At the r²SCAN level, neutral tungsten on the titanium site (W_Ti) in orthorhombic TiWB2 (Amm2) (calculated in a cell of 28 atoms) shows an average outward breathing displacement of the defect's nearest neighbours of 0.007 angstrom and a displacement d_max of the most displaced host atom of 0.014 angstrom. According to r²SCAN, a cadmium dopant on a gold site (Cd_Au) in rhombohedral Sc4Ir2Au (R-3m) (substitution level 1/4) has a mean density of states in a window of roughly ±0.4 eV centred on E_F of 0.555 states/eV per atom. According to HSE06, a (100)-oriented monoclinic SrCuNiF6 surface (C2) (5.4 Å thick layer) has a maximum spin magnetic moment on a single atom of 1.756 Bohr magnetons. According to HSE06, a (11-20)-oriented rhombohedral CaSb surface (R3m) (7.2 Å thick layer) has a theoretical E_g of 0.32 eV. According to r²SCAN, a (001)-oriented monoclinic MgAg8Sn2 surface (C2/m) (12.7 Å thick layer) has a γ_surf of 0.78 J/m^2. According to MS0, a (100)-oriented orthorhombic B2NP surface (Pmn21) (12.9 Å thick layer) has a theoretical smallest valence-to-conduction band gap at the same k-point of 1.895 eV. At the r²SCAN level, a neutral zinc vacancy (V_Zn) in orthorhombic MnZnSnSe4 (Imma) (calculated in a cell of 28 atoms) shows a mean density of states in a window of roughly ±0.4 eV centred on E_F of 0.254 states/eV per atom, a spin polarization near the Fermi level of 74.59 %, a net μ_spin per cell of 17.73 Bohr magnetons and a maximum spin magnetic moment on a single atom of 4.336 Bohr magnetons. According to r²SCAN, neutral gallium on the manganese site (Ga_Mn) in orthorhombic MnAu2Ga (Pmmm) (calculated in a cell of 32 atoms) has an average outward breathing displacement of the defect's nearest neighbours of 0.016 angstrom and a displacement d_max of the most displaced host atom of 0.090 angstrom.